Simulation summary

Task: estimate the rVV10 result for SnBiTe3 [R-3].
Answer: lowest zone-centre optic mode frequency (negative when imaginary) 26.43 cm-1